DFT results

hydroxylated monoclinic HfO2(-111), with 2.3 terminal OH and 2.3 bridging OH per nm², C atom (in C5H13O2Si; bonded to 2 H and 2 C) of the adsorbed product of the step O-H* + Si(nPr)(OMe)3 → O-Si(nPr)(OMe)2* + MeOH, coverage 0.76 per nm² by HSE06 ΔSCF on r2SCAN+rVV10 geometries (remark: its lab check passed, but had no case like this; the product may have lower forms) => C 1s core-level binding energy (CLBE, from the surface's pre-adsorption vacuum level, aligned to one measured peak) 289.74 eV
clean (10-10) surface of AlN, C atom (bonded to 3 H and N; one of 4 alike) of intact adsorbed SiMe2(NMe2)2, surface concentration Γ = 1.08 nm⁻² by PBEsol ΔSCF on r2SCAN+rVV10 geometries (remark: its lab check passed, but had no case like this; at best metastable, as a reacted form is lower) => C 1s core-level binding energy (CLBE, from the surface's pre-adsorption vacuum level, aligned to one measured peak) 291.39 eV
Ir(111), with a quarter layer of O in fcc hollows (2×2), C atom (bonded to 3 H and O) of intact adsorbed SiMe3(OMe), coverage 0.98 per nm² by RPBE ΔSCF on r2SCAN+rVV10 geometries (remark: its lab check passed, but had no case like this; a bond of the surface opens) => EB(C 1s) (EF = 0, calibrated to one experimental line) 285.57 eV
amorphous Al2O3 with 7.2 F atoms/nm², C atom (bonded to H, 2 C and Co; one of 5 alike) of intact adsorbed CoCp(CO)2, surface concentration Γ = 0.90 nm⁻² by PBEsol ΔSCF on r2SCAN+rVV10 geometries (remark: its lab check passed, but had no case like this; one small patch, and a learned potential made the glass; the surface is metastable, as it has a lower form; a bond of the surface opens) => C 1s core-level binding energy (CLBE, from the surface's pre-adsorption vacuum level, aligned to one measured peak) 291.17 eV
α-cristobalite SiO2(101) with 4.9 Q³ silanols/nm², C atom (in a molecule with no bond to the surface; bonded to 3 H and C; one of 4 alike) of intact adsorbed SiH2(NEt2)2, surface concentration Γ = 0.61 nm⁻² by HSE06 ΔSCF on r2SCAN+rVV10 geometries (remark: its lab check passed, but had no case like this) => C 1s core-level binding energy (CLBE, from the surface's pre-adsorption vacuum level, aligned to one measured peak) 290.59 eV
gaseous trimethylbismuth (BiMe3), C atom (bonded to 3 H and Bi; one of 3 alike), molecule in isolation by PBEsol ΔSCF on r2SCAN+rVV10 geometries (remark: its lab check passed, but lacked some of these elements) => EB(C 1s) (E_vac = 0, calibrated to one experimental line) 289.60 eV, ΔEB(C 1s) relative to C bound to 4 H in CH4(g) -1.24 eV
bare Mo(110), C atom (in C6H6N; bonded to H and 2 C, and to 2 Mo of the surface; one of 2 alike) of the adsorbed product of the step aniline → NHPh* + H* (aniline dissociates at a bond to H), coverage 0.89 per nm² by r2SCAN ΔSCF on r2SCAN+rVV10 geometries (remark: its lab check passed, but had no case like this; the product may have lower forms) => EB(C 1s) (EF = 0, calibrated to one experimental line) 284.59 eV
pristine ruthenium (0001) substrate, C atom (in C8H24N4Ta; bonded to 3 H and N; one of 8 alike) of the adsorbed product of the step Ta(NMe2)5 → Ta(NMe2)4* + NMe2*, surface concentration Γ = 0.99 nm⁻² by r2SCAN ΔSCF on r2SCAN+rVV10 geometries (remark: its lab check passed, but had no case like this; the product may have lower forms) => EB(C 1s) (EF = 0, calibrated to one experimental line) 285.71 eV
Si(100)-(2×1), with one F on each dimer atom, C atom (bonded to H, N and C; one of 2 alike) of intact adsorbed pyridine, coverage 0.85 per nm² by r2SCAN ΔSCF on r2SCAN+rVV10 geometries (remark: at best metastable, as a reacted form is lower; less sure, as electrons probably drifted into a level that the hole pulls down) => C 1s core-level binding energy (CLBE, from the surface's pre-adsorption vacuum level, aligned to one measured peak) 292.14 eV
pristine copper (111) substrate, C atom (in CO; bonded to O, and to 3 Cu of the surface) of reacted Fe(CO)5 (split into C4FeO4 (on Cu) and CO (on Cu)), surface concentration Γ = 1.14 nm⁻² by r2SCAN ΔSCF on r2SCAN+rVV10 geometries (remark: its lab check passed, but had no case like this; other products may be lower) => EB(C 1s) (EF = 0, calibrated to one experimental line) 285.66 eV
clean (100) surface of TiN, C atom (bonded to 3 H and Ga; one of 2 alike) of intact adsorbed GaMe3, surface concentration Γ = 0.86 nm⁻² by r2SCAN ΔSCF on r2SCAN+rVV10 geometries (remark: its lab check passed, but had no case like this; the hole is probably overscreened in this small cell) => EB(C 1s) (EF = 0, calibrated to one experimental line) 284.67 eV
gaseous bis(acetylacetonato)platinum (Pt(acac)2), C atom (bonded to O and 2 C; one of 4 alike), molecule in isolation by HSE06 ΔSCF on r2SCAN+rVV10 geometries (remark: its lab check passed, but lacked some of these elements) => EB(C 1s) (E_vac = 0, calibrated to one experimental line) 292.24 eV, ΔEB(C 1s) relative to C bound to 4 H in CH4(g) 1.40 eV
clean NiSi(010) surface (indexed in Pnma with b as the shortest axis), C atom (in C5CrO5; bonded to O and Cr; one of 4 alike) of reacted Cr(CO)6 (split into C5CrO5 (on Ni and Si) and CO (on Ni)), surface concentration Γ = 0.89 nm⁻² by PBEsol ΔSCF on r2SCAN+rVV10 geometries (remark: its lab check passed, but had no case like this; the thin slab distorts; the surface is metastable, as it has a lower form; other products may be lower) => EB(C 1s) (EF = 0, calibrated to one experimental line) 286.30 eV
clean (110) surface of RuAl, C atom (in C4F3; bonded to F and 2 C, and to Ru of the surface) of reacted hexafluorobutadiene (split into 3 × F (on Al and Ru) and C4F3 (on Al and Ru)), surface concentration Γ = 1.00 nm⁻² by PBEsol ΔSCF on r2SCAN+rVV10 geometries (remark: its lab check passed, but had no case like this; other products may be lower) => EB(C 1s) (EF = 0, calibrated to one experimental line) 286.44 eV
clean (100) surface of TaC by RPBE ΔSCF on r2SCAN+rVV10 geometries (remark: its lab check passed, but had no case like this) => binding energy of carbon 1s core electrons in the bulk interior, relative to the Fermi energy and calibrated to one measured line 283.21 eV
a-Si3N4 surface at coverages of 4.3 nm⁻² for NH2 and 4.3 nm⁻² for NH, C atom (bonded to 3 H and N; C-N 1.46 Å) of intact adsorbed Hf(NMe2)4, surface concentration Γ = 0.86 nm⁻² by r2SCAN ΔSCF on r2SCAN+rVV10 geometries (remark: its lab check passed, but had no case like this; one small patch, and a learned potential made the glass; the surface is metastable, as it has a lower form; a bond of the surface opens) => C 1s core-level binding energy (CLBE, from the surface's pre-adsorption vacuum level, aligned to one measured peak) 289.25 eV
bare Rh(111), C atom (in C2H6Al; bonded to 3 H and Al) of reacted AlHMe2 (split into C2H6Al (on Rh) and H (on Rh)), coverage 1.01 per nm² by PBEsol ΔSCF on r2SCAN+rVV10 geometries (remark: its lab check passed, but had no case like this; other products may be lower) => EB(C 1s) (EF = 0, calibrated to one experimental line) 283.33 eV
pristine aluminum (111) substrate, C atom (bonded to 2 C and N) of intact adsorbed aniline, surface concentration Γ = 0.91 nm⁻² by r2SCAN ΔSCF on r2SCAN+rVV10 geometries (remark: its lab check passed, but had no case like this) => EB(C 1s) (EF = 0, calibrated to one experimental line) 286.12 eV
Si0.5Ge0.5(100)-2×1 with 1 ML of H (one on every dimer atom), C atom (in C2H6Al; bonded to 3 H and Al; one of 2 alike) of reacted AlMe3 (split into C2H6Al (on Ge) and CH3 (on Si)), surface concentration Γ = 0.82 nm⁻² by HSE06 ΔSCF on r2SCAN+rVV10 geometries (remark: its lab check passed, but had no case like this; one random arrangement of the alloy; other products may be lower) => C 1s core-level binding energy (CLBE, from the surface's pre-adsorption vacuum level, aligned to one measured peak) 288.12 eV
clean amorphous InGaZnO4 surface, C atom (in CHO2; bonded to H and 2 O) of reacted HCOOH (split into CHO2 (on In and Zn) and H (on O)), surface concentration Γ = 0.86 nm⁻² by r2SCAN ΔSCF on r2SCAN+rVV10 geometries (remark: its lab check passed, but had no case like this; one small patch, and a learned potential made the glass; other products may be lower; less sure, as electrons probably drifted into a level that the hole pulls down) => C 1s core-level binding energy (CLBE, from the surface's pre-adsorption vacuum level, aligned to one measured peak) 294.69 eV